Simulation summary

compound; space group; theory; cell volume per atom [Å³/atom]
Sn4S2Se5Te; P3m1; optPBE-vdW; 28